When the band of the antisymmetric N-C stretch of CH3 bonded to N (mixed with the rock of CH3 bonded to N; one mode per cell) at the reacting site before the step O-H* + (O)2Hf(C5H5)(NMe2)* → (O)3Hf(C5H5)* + HNMe2 (earlier: HfCp(NMe2)3 binds at O-H and loses NMe2 as HNMe2, then the grafted group loses NMe2 as HNMe2 to another O-H) on amorphous SiO2 with 4.1 OH per nm² (1.5 nm² cell) is calculated with rev-vdW-DF2 (remark: not checked against measurements; one small patch, and a learned potential made the glass), the IIR per cell (E ⊥ surface) is 1.6 km/mol. We ran DFT-PBEsol on the band of the C-C stretch of CH bonded to two C (mixed with the bend of CH bonded to two C; the 2nd highest in wavenumber of 3 such; one mode per cell) at the reacting site after the step Si-H* + CoCp2 → Si-C5H5* + CoH(C5H5) on H/Si(100)-(2×1) at 1 ML coverage (one H on each dimerized Si) (1.2 nm² cell) (remark: not checked against measurements; the product may have lower forms; rough, from few k-points) and found that its IIR per cell (in-plane, x + y) is 1.3 km/mol. We ran DFT-PBEsol on the band of the Hf-O stretch of OH bonded to Hf and Zn (one mode per cell) at the reacting site after the step O-H* + ZnEt2 → O-ZnEt* + C2H6 on hydroxylated (-111)-oriented monoclinic HfO2 surface with 2.3 × 10¹⁴ terminal and 2.3 × 10¹⁴ bridging OH per cm² (1.3 nm² cell) (remark: not checked against measurements; the product may have lower forms) and found that its IIR per cell (E ⊥ surface) is 15 km/mol. When the band of the antisymmetric Ru-B stretch of B bonded to three Ru (mixed with the antisymmetric stretch of H bonded to B and Ru; the higher in wavenumber of 2 such; one mode per cell) at the reacting site after the step BH3 → BH2* + H* on bare ruthenium (0001) substrate (1.0 nm² cell) is calculated with DFT-PBEsol (remark: not checked against measurements; the product may have lower forms), the IIR per cell (E ⊥ surface) is 0.0 km/mol.